GGA-PBEsol predicts that rock-salt aluminum nitride has a computed band gap of 4.54 eV. Experimentally, AlN (P63mc) has a band gap of 6.0 eV (direct).